Simulation summary

We ran DFT-r2SCAN on Gd4 S12 Si3 (space group R3c) and found that its one-dimensional rms displacement of Gd atoms at 0 K is 0.039 Å, its one-dimensional rms displacement of Si atoms at 0 K is 0.047 Å and its one-dimensional rms displacement of S atoms at 0 K is 0.053 Å. When hexagonal gallium telluride is calculated with r2SCAN+rVV10, the one-dimensional rms displacement of Ga atoms at 0 K is 0.047 Å and the one-dimensional rms displacement of Te atoms at 0 K is 0.042 Å. When KLiPO₃F·H₂O (space group P2₁/c) is calculated with DFT-r2SCAN, the one-dimensional rms displacement of K atoms at 0 K is 0.064 Å, the one-dimensional rms displacement of Li atoms at 0 K is 0.082 Å, the one-dimensional rms displacement of H atoms at 0 K is 0.137 Å, the one-dimensional rms displacement of P atoms at 0 K is 0.048 Å, the one-dimensional rms displacement of O atoms at 0 K is 0.070 Å and the one-dimensional rms displacement of F atoms at 0 K is 0.073 Å. When Ni1 O6 U2 (space group P321) is calculated with r2SCAN+U, the one-dimensional rms displacement of Ni atoms at 0 K is 0.040 Å, the one-dimensional rms displacement of U atoms at 0 K is 0.026 Å and the one-dimensional rms displacement of O atoms at 0 K is 0.059 Å. We ran DFT-r2SCAN on Cu₂MgSnSe₄ (copper magnesium tin selenide) (space group I-42m) and found that its one-dimensional rms displacement of Cu atoms at 0 K is 0.055 Å, its one-dimensional rms displacement of Mg atoms at 0 K is 0.061 Å, its one-dimensional rms displacement of Sn atoms at 0 K is 0.039 Å and its one-dimensional rms displacement of Se atoms at 0 K is 0.044 Å. We ran r2SCAN+U on In2 Mn2 O7 (space group Fd-3m) and found that its one-dimensional rms displacement of Mn atoms at 0 K is 0.034 Å, its one-dimensional rms displacement of In atoms at 0 K is 0.036 Å and its one-dimensional rms displacement of O atoms at 0 K is 0.054 Å. We ran DFT-r2SCAN on Mg1 Se3 Zn2 (space group Cc) and found that its one-dimensional rms displacement of Mg atoms at 0 K is 0.060 Å, its one-dimensional rms displacement of Zn atoms at 0 K is 0.049 Å and its one-dimensional rms displacement of Se atoms at 0 K is 0.043 Å. We ran DFT-r2SCAN on Ir1 Lu6 O12 (space group R-3) and found that its one-dimensional rms displacement of Lu atoms at 0 K is 0.030 Å, its one-dimensional rms displacement of Ir atoms at 0 K is 0.025 Å and its one-dimensional rms displacement of O atoms at 0 K is 0.054 Å. We ran r2SCAN+rVV10 on TaS3 (space group C2/m) and found that its one-dimensional rms displacement of Ta atoms at 0 K is 0.030 Å and its one-dimensional rms displacement of S atoms at 0 K is 0.048 Å. When La1 Li3 Te3 (space group R-3) is calculated with r2SCAN+rVV10, the one-dimensional rms displacement of Li atoms at 0 K is 0.097 Å, the one-dimensional rms displacement of La atoms at 0 K is 0.039 Å and the one-dimensional rms displacement of Te atoms at 0 K is 0.043 Å. When CsVOF3 (space group Pbam) is calculated with r2SCAN+U, the one-dimensional rms displacement of Cs atoms at 0 K is 0.048 Å, the one-dimensional rms displacement of V atoms at 0 K is 0.043 Å, the one-dimensional rms displacement of O atoms at 0 K is 0.075 Å and the one-dimensional rms displacement of F atoms at 0 K is 0.068 Å. We ran DFT-r2SCAN on cuspidine-type La₄Ga₂O₉ and found that its one-dimensional rms displacement of La atoms at 0 K is 0.033 Å, its one-dimensional rms displacement of Ga atoms at 0 K is 0.037 Å and its one-dimensional rms displacement of O atoms at 0 K is 0.061 Å. We ran r2SCAN+U on Fe1 O4 Y1 (space group I4₁/amd) and found that its one-dimensional rms displacement of Y atoms at 0 K is 0.036 Å, its one-dimensional rms displacement of Fe atoms at 0 K is 0.039 Å and its one-dimensional rms displacement of O atoms at 0 K is 0.063 Å. When CuScOS (space group R-3m) is calculated with DFT-r2SCAN, the one-dimensional rms displacement of Cu atoms at 0 K is 0.051 Å, the one-dimensional rms displacement of Sc atoms at 0 K is 0.043 Å, the one-dimensional rms displacement of O atoms at 0 K is 0.055 Å and the one-dimensional rms displacement of S atoms at 0 K is 0.049 Å. We ran DFT-r2SCAN on Ca1 Mg1 Sn1 (space group Pnma) and found that its one-dimensional rms displacement of Ca atoms at 0 K is 0.056 Å, its one-dimensional rms displacement of Mg atoms at 0 K is 0.061 Å and its one-dimensional rms displacement of Sn atoms at 0 K is 0.040 Å. When Co1 Ga1 La3 S7 (space group P6₃) is calculated with DFT-r2SCAN, the one-dimensional rms displacement of La atoms at 0 K is 0.038 Å, the one-dimensional rms displacement of Co atoms at 0 K is 0.049 Å, the one-dimensional rms displacement of Ga atoms at 0 K is 0.043 Å and the one-dimensional rms displacement of S atoms at 0 K is 0.053 Å. When As1 O5 Sb1 (space group P2₁2₁2₁) is calculated with DFT-r2SCAN, the one-dimensional rms displacement of Sb atoms at 0 K is 0.030 Å, the one-dimensional rms displacement of As atoms at 0 K is 0.035 Å and the one-dimensional rms displacement of O atoms at 0 K is 0.058 Å. When CaCrTeO6 (space group P-31c) is calculated with DFT-r2SCAN, the one-dimensional rms displacement of Ca atoms at 0 K is 0.049 Å, the one-dimensional rms displacement of Cr atoms at 0 K is 0.038 Å, the one-dimensional rms displacement of Te atoms at 0 K is 0.030 Å and the one-dimensional rms displacement of O atoms at 0 K is 0.055 Å. We ran r2SCAN+U on Mg4 O9 W2 (space group C2/c) and found that its one-dimensional rms displacement of Mg atoms at 0 K is 0.050 Å, its one-dimensional rms displacement of W atoms at 0 K is 0.027 Å and its one-dimensional rms displacement of O atoms at 0 K is 0.053 Å. We ran DFT-r2SCAN on In1 N2 Sc3 (space group P6₃/mmc) and found that its one-dimensional rms displacement of Sc atoms at 0 K is 0.040 Å, its one-dimensional rms displacement of In atoms at 0 K is 0.039 Å and its one-dimensional rms displacement of N atoms at 0 K is 0.053 Å. We ran DFT-r2SCAN on K3 O3 S1 V1 (space group P2₁/m) and found that its one-dimensional rms displacement of K atoms at 0 K is 0.064 Å, its one-dimensional rms displacement of V atoms at 0 K is 0.045 Å, its one-dimensional rms displacement of O atoms at 0 K is 0.073 Å and its one-dimensional rms displacement of S atoms at 0 K is 0.063 Å. We ran r2SCAN+rVV10 on CdGa2SnAs4 (space group I-42m) and found that its one-dimensional rms displacement of Cd atoms at 0 K is 0.044 Å, its one-dimensional rms displacement of Ga atoms at 0 K is 0.045 Å, its one-dimensional rms displacement of Sn atoms at 0 K is 0.038 Å and its one-dimensional rms displacement of As atoms at 0 K is 0.042 Å. When K₂Co(SeO₄)₂·2H₂O (space group P-1) is calculated with r2SCAN+U, the one-dimensional rms displacement of K atoms at 0 K is 0.064 Å, the one-dimensional rms displacement of Co atoms at 0 K is 0.045 Å, the one-dimensional rms displacement of H atoms at 0 K is 0.142 Å, the one-dimensional rms displacement of Se atoms at 0 K is 0.041 Å and the one-dimensional rms displacement of O atoms at 0 K is 0.068 Å. We ran DFT-r2SCAN on LaPdGe2 (space group Cmcm) and found that its one-dimensional rms displacement of La atoms at 0 K is 0.036 Å, its one-dimensional rms displacement of Pd atoms at 0 K is 0.039 Å and its one-dimensional rms displacement of Ge atoms at 0 K is 0.044 Å. When NiCr₂O₄ (nickel chromite) (space group Ima2) is calculated with r2SCAN+U, the one-dimensional rms displacement of Ni atoms at 0 K is 0.040 Å, the one-dimensional rms displacement of Cr atoms at 0 K is 0.036 Å and the one-dimensional rms displacement of O atoms at 0 K is 0.050 Å. We ran r2SCAN+rVV10 on KHCO3 (space group P21/c) and found that its one-dimensional rms displacement of K atoms at 0 K is 0.061 Å, its one-dimensional rms displacement of H atoms at 0 K is 0.123 Å, its one-dimensional rms displacement of C atoms at 0 K is 0.060 Å and its one-dimensional rms displacement of O atoms at 0 K is 0.072 Å. When Cr1 O7 P2 Sr1 (space group P2₁/c) is calculated with r2SCAN+U, the one-dimensional rms displacement of Sr atoms at 0 K is 0.042 Å, the one-dimensional rms displacement of Cr atoms at 0 K is 0.043 Å, the one-dimensional rms displacement of P atoms at 0 K is 0.041 Å and the one-dimensional rms displacement of O atoms at 0 K is 0.059 Å. We ran r2SCAN+rVV10 on ScBr₃ (scandium bromide) (space group R-3) and found that its one-dimensional rms displacement of Sc atoms at 0 K is 0.051 Å and its one-dimensional rms displacement of Br atoms at 0 K is 0.051 Å. When Y2NiB4O10 (space group P21/c) is calculated with r2SCAN+U, the one-dimensional rms displacement of Y atoms at 0 K is 0.033 Å, the one-dimensional rms displacement of Ni atoms at 0 K is 0.037 Å, the one-dimensional rms displacement of B atoms at 0 K is 0.048 Å and the one-dimensional rms displacement of O atoms at 0 K is 0.049 Å. We ran DFT-r2SCAN on B6 Br1 K3 O10 (space group R3m) and found that its one-dimensional rms displacement of K atoms at 0 K is 0.060 Å, its one-dimensional rms displacement of B atoms at 0 K is 0.052 Å, its one-dimensional rms displacement of O atoms at 0 K is 0.057 Å and its one-dimensional rms displacement of Br atoms at 0 K is 0.055 Å. We ran DFT-r2SCAN on Ge1 Y1 (space group Pnma) and found that its one-dimensional rms displacement of Y atoms at 0 K is 0.038 Å and its one-dimensional rms displacement of Ge atoms at 0 K is 0.041 Å. When B1 Cu1 S2 (space group I-42d) is calculated with DFT-r2SCAN, the one-dimensional rms displacement of Cu atoms at 0 K is 0.047 Å, the one-dimensional rms displacement of B atoms at 0 K is 0.057 Å and the one-dimensional rms displacement of S atoms at 0 K is 0.044 Å.